crystal, space group, system, theory, remark, energy difference ΔE with respect to the Imm2 arrangement having 67% dissimilar-atom pairs [meV/atom]
orthorhombic Fe5 Ni4 Si3, "Imm2, No. 44", "ordering with Imm2 symmetry, 50% of pairs unlike", r²SCAN, doubtful: it includes the strain energy of another functional's geometry, 60.74
monoclinic Bi1 In1 Sb2 Te6, "C2, No. 5", "ordering with Imm2 symmetry, 42% of pairs unlike", r²SCAN, doubtful: it includes the strain energy of another functional's geometry, -2.423